According to HSE06 ΔSCF on r²SCAN+rVV10 geometries, a surface Zn atom (bonded to 3 O; 1.4 Å below the adsorbate-free surface's top heavy atom) beside reacted H2O (split into OH (on Ga and In) and H (on O)) on clean amorphous InGaZnO₄ (coverage 0.86 per nm²) (remark: its lab check passed, but had no case like this; one small patch, and a learned potential made the glass; other products may be lower) has a Zn 2p3/2 BE shift from the substrate signal of 1.07 eV.

According to HSE06 ΔSCF on r²SCAN+rVV10 geometries, a surface Zn atom (bonded to 3 O, and to F of the adsorbate; 1.5 Å below the adsorbate-free surface's top heavy atom) beside the adsorbed product of the step O-H* + WF6 → O-WF5* + HF on hydroxylated wurtzite ZnO(0001), with 5.6 bridging OH per nm² (coverage 0.92 per nm²) (remark: its lab check passed, but had no case like this; the slab has an unscreened polarization field; the slab's own field lowers the top's lines by roughly 0.2 eV against the substrate's; the product may have lower forms) has a Zn 2p3/2 BE shift from the substrate signal of 0.20 eV.